crystal & space group & case & method & result \\
\hline
Ni2Fe2Co2Pd & Pm & Pm order with 42% unlike pairs & EAM (force field) & E − E(Pm order, 46% unlike pairs) 6.439 meV per atom \\
Mo5S2Se4Te4 & P3m1 & - & hybrid DFT (HSE06) & density of states within about 0.4 eV of the Fermi energy 0.337 states/eV per atom \\